Calculated properties

Compound; Symmetry; System; Theory; Remark; Result
TaNb2Si2; P4/mbm; -; rev-vdW-DF2; doubtful: it includes the strain energy of another functional's geometry; E_form -0.6 eV/atom
NiCu5; P-3m1; (10-10) surface, 8.7 Å thick layer; r2SCAN meta-GGA; -; "mean nearest-neighbor separation 2.453 Å; vertical distance between the film's topmost and bottommost nuclei 7.818 Å; shortest interatomic distance 2.415 Å"
ZrIrIn5; P4/mmm; neutral Zr interstitial, 28-atom cell; r²SCAN+SOC; -; mean density of states in a window of roughly ±0.4 eV centred on EF 0.428 states/eV per atom
Co2Ag2Cu; R3m; (11-20) surface, 5.3 Å thick layer; DFT (PBEsol); -; surface energy 1.5 J/m²
Hf5Te8; C2/m; bromine substituting for tellurium (Br_{Te}) (site 1 of 3), 1 out of 16; r²SCAN+rVV10; -; mean density of states in a window of roughly ±0.4 eV centred on EF 0.470 states/eV per atom
Rh3Cu; I4/mmm; (1 0 0) surface, 9.3 Å thick layer; optB88-vdW; doubtful: it includes the strain energy of another functional's geometry; surface energy 2.3 J/m²
Cs3Bi3S3Te2Se; Cm; -; DFT (PBEsol); -; bulk modulus K 34 GPa
PdWP2; P63/mmc; Se substituting for P, 1 in 16; r²SCAN+SOC; -; mean density of states in a window of roughly ±0.4 eV centred on EF 0.277 states/eV per atom
Mg3Cd5Te8; Pm; bismuth substituting for tellurium (Bi_{Te}) (site 4 of 8), 1 out of 16; DFT-LDA; -; "computed largest eigenvalue gap in the neighborhood of the Fermi level 0.520 eV; computed energy of the lowest unoccupied state relative to the highest occupied state 0.000 eV"
MnFe3Co; -; (010)-oriented film, slab thickness of about 8 Å, surface indexed in the ordered cell; HISS; doubtful; vacuum work function 4.6 eV
CdZnS2; -; (110)-oriented film, film thickness ca. 10 Å, Miller–Bravais indices {21-30} in the hexagonal parent, Te substitution at the outermost S positions; r2SCAN meta-GGA; -; E_vac − E_CBM 4.0 eV
Rh2AgSn4; R-3m; (10-11) surface, 3.6 Å thick layer; TM; -; mean density of states in a window of roughly ±0.2 eV centred on EF 0.680 states/eV per atom